Computed values

According to rev-vdW-DF2, CH₂C adsorbed on the Cu(111) surface (remark: this method missed its lab check) has a ΔE_form (ref. CH₄(g) and H₂(g)) of 3.33 eV.
According to PBEsol, a 6-atom Rh cluster on α-cristobalite SiO2(101) with 4.9 F per nm² (lowest form found, unreacted with the surface) (remark: the same calculation in r2SCAN+rVV10 missed its lab check; an atom lies within the surface) has an Eb = [n E_adatom/slab − E_cluster/slab − (n − 1) E_slab]/n of 2.37 eV.
According to HSE06 ΔSCF on r2SCAN geometries, a Zn atom (neighbours O at 2.06, 2.08, 2.26 and 2.31 Å; H at 1.67 Å; nearest metal Zn at 3.14 Å; 1.67 Å from the defect) at an O vacancy holding two H (charge 0; as two H on metals; the missing O was bonded to 2 In and 2 Zn; nearest metals Zn at 1.8 Å, Zn at 2.0 Å, In at 2.2 Å, Ga at 3.4 Å and Ga at 3.5 Å) in non-crystalline InGaZnO₄ formed by cooling at 270 kelvin per picosecond (remark: not checked against measurements; a learned potential made the glass; includes a lasting rearrangement of the glass) has a ΔBE(Zn 2p) relative to the Zn mean in the defect-free film of 0.27 eV.
At the r2SCAN-D4//ωB97X-D3(BJ) level, the gas-phase dissociation Sn(iPr) → Sn + iPr (remark: not checked against measurements; an atom's spin-orbit lowering may be too small) shows a dissociation energy at 0 K of 1.67 eV.
At the r2SCAN+rVV10 level, zinc blende Ga0.75Sc0.25N with Gd on 12.5% of the cation sites (stress-free, one quasi-random Ga30Sc12Gd6N48 cell) shows a Bader charge of Ga (average) of 1.61 e, a Bader charge of Sc (average) of 1.87 e, a Bader charge of Gd (average) of 1.86 e and a Bader charge of N (average) of -1.71 e.
According to PBEsol, nonpolar layered hexagonal AlN in which the layers are held flat and lanthanum substitutes for 8.33% of the cations by filling neighboring basal layers in sequence (relaxed lattice, Al₄₄La₄N₄₈ simulation cell) (remark: not checked against measurements) has a cell parameter a of 3.382 Å and a lattice constant c of 4.329 Å.
According to r2SCAN+rVV10, the etch step *Ru + *OH + HF(g) → *Ru-F + H2O(g) (HF turning OH into H2O; once the site has reacted with 1 HF) on Ru(0001), with a quarter layer of O in hcp hollows (2×2) (1.01 nm² slab cell) (remark: not checked against measurements; a better way to the gas may need less; no saddle was found; the barrier from the intact adsorbed state is unknown) has a largest cumulative energy rise from any state to a later one on the reaction and desorption pathway of 1.55 eV.
At the r2SCAN level, an O atom (neighbours Zn at 1.95 Å (which has 3 O), Zn at 1.98 Å (4 O), In at 2.09 Å (5 O), In at 2.13 Å (6 O); 2.78 Å from the defect) at an O vacancy (charge 0; the missing O was bonded to 2 In and 2 Zn; nearest metals Zn at 1.6 Å, In at 2.0 Å, Zn at 2.2 Å, In at 2.6 Å and Zn at 2.7 Å) in In-Zn-O in the amorphous phase (In:Zn at. ratio 1:3) (remark: such values missed their lab check; a learned potential made the glass; it may ionize in a larger cell) shows a ¹⁷O quadrupolar coupling constant C_Q of 4.23 MHz and an electric field gradient asymmetry parameter of 0.39.
According to r2SCAN+rVV10, RuCp2 adsorbed on hydroxylated monoclinic HfO2(-111), with 2.3 terminal OH, 2.3 bridging OH and 2.3 H2O per nm² (undissociated, 0.76 molecules/nm²) (remark: not checked against measurements) has a binding energy to the surface (negative if bound) of -0.81 eV.
According to r2SCAN-D4//ωB97X-D3(BJ), the polar dissociation of an isolated TiCl₃(NSi₂H₆) molecule by electron impact to isomerized TiCl₂(NSi₂H₆)⁺ and Cl⁻ (remark: not checked against measurements) has a thermochemical threshold Eth(0 K) of 7.82 eV.
At the HSE06 on r2SCAN geometries level, a Zn atom (bonded to 4 O; 3.80 Å from the defect) at an O vacancy (charge 0; the missing O was bonded to 4 Zn; nearest metals Zn at 1.7 Å, Zn at 1.9 Å, Zn at 1.9 Å, Zn at 3.0 Å and In at 3.4 Å) in non-crystalline In–Ga–Zn oxide with [In]:[Ga]:[Zn] = 1:1:4 (remark: such values missed their lab check; a learned potential made the glass) shows a zinc-67 quadrupolar coupling C_Q of -23.1 MHz.
According to ωB97M-V/SMD//B3LYP-D4 with 12 explicit outer waters, the aqueous equilibrium [MoO2(OH)2(H2O)] + C2H4O2 ⇌ [MoO2(C2H3O2)(OH)(H2O)2] (ligand, in any protonation state: acetate) (remark: not checked against measurements, and ωB97M-V/SMD's mean absolute error on binding constants is 1.8 log units) has a decadic logarithm of Keq at 25 °C of 3.8 and a standard Gibbs energy of reaction (ΔrG°) at 25 °C of -21.6 kJ/mol.
According to DD-PBE0, interstitial H in amorphous In-Ga-Zn oxide (In:Ga:Zn = 2:2:1) (168-atom sample no. 3, Fermi level at the conduction band minimum, against ½H2) (remark: a learned potential made the glass; not checked against measurements; includes a lasting rearrangement of the glass) has a formation energy of a hydroxyl with two nearby trapped electrons at the most stable site in charge state -1 of -0.57 eV.
According to HSE06 (partly with r2SCAN force constants) + T-matrix and Boltzmann transport, Ca on Ge's site in zinc-blende GeSi (space group F-43m) (ordered model, charge -2, Ca relaxed off the site, no free-carrier scattering) (remark: the same calculation in r2SCAN missed its lab check on dopants that give free carriers; rough, as it's largely extrapolated to long waves; from a small supercell, whose images affect the defect strongly; the real, disordered material conducts heat much less well) has a kL (300 K, defect conc. 1e21 cm⁻³) of 10.7 W/mK.
At the PBE0-D3(BJ)/SMD//B3LYP-D4 with no outer waters level, the aqueous conversion of [Fe(C5H7O2)(OH)(H2O)3]⁺ (octahedral, sextet, ligand bound by 2 carbonyl O) to [Fe(C5H7O2)(OH)(H2O)2]⁺ (trigonal bipyramidal, sextet, ligand bound by 2 carbonyl O) (balanced by liquid water; ligand, in any protonation state: acetylacetonate) (remark: not checked against measurements) shows a standard free energy change ΔG° at 25 °C of 5.6 kJ/mol.
According to r2SCAN+rVV10, AlMe2Cl adsorbed on amorphous Si2N2O with 1.7 NH2, 3.4 OH and 3.4 NH per nm² (coverage 0.85 per nm², intact) (remark: one small patch, and a learned potential made the glass; the surface is metastable, as it has a lower form) has an adsorption-induced deformation energy of the surface of 0.45 eV, an energy cost of distorting the adsorbate from its free geometry to its adsorbed geometry of 0.48 eV, an adsorbate-slab interaction energy, excluding deformation energies of -2.57 eV and an E_ads,nl (nonlocal dispersion part of the adsorption energy) of -0.36 eV.